Calculated properties

Q: What does r²SCAN give for the niobium cobalt boride NbCoB (space group Pnma)?
A: The atomic volume is 10.8 Å³ per atom.

Q: What does r2SCAN+rVV10 give for KCrIBr2 (space group P4/mbm)?
A: The theoretical density is 4.22 g cm⁻³, the E_compound − E_competing phases is 16 meV/atom, the cohesive energy of the solid is 3.07 eV per atom and the N(EF) is 0.21 per eV per atom.

Task: estimate the r2SCAN+rVV10 result for the yttrium gold antimonide Y3Au3Sb4 (space group I-43d).
Answer: total magnetic moment per atom 0.00 μB/atom

Task: estimate the r2SCANh result for AlWO4 (space group C2/m).
Answer: maximum atomic magnetic moment μ_max 0.35 μ_B, saturation magnetic polarisation Js 0.00 T and energy of the lowest non-ferromagnetic order relative to the ferromagnetic state -13.7 meV per magnetic atom

Q: What does r²SCAN give for Zr2CuIn8 (space group P4/mmm) (no spin)?
A: The bulk modulus K is 77 GPa.

Task: estimate the r2SCAN+rVV10 result for RuI2F4 (space group C2/m).
Answer: maximum atomic magnetic moment μ_max 1.14 μ_B, saturation magnetic polarisation Js 0.00 T and energy of the lowest non-ferromagnetic order relative to the ferromagnetic state -6 meV per magnetic atom

Task: estimate the r²SCAN result for KFeS2 (space group C2).
Answer: theoretical density 2.51 g cm⁻³, E_compound − E_competing phases 125 meV/atom and cohesive energy of the solid 3.77 eV per atom
Measurements on KFeS2 (C2/c) find a density of 2.66 g/cm³ (X-ray density, X-ray diffraction).

Task: estimate the DD-r2SCANH with spin-orbit coupling result for the radium hafnium oxide Ra2HfO4 (space group I4/mmm).
Answer: calculated E_gap 5.71 eV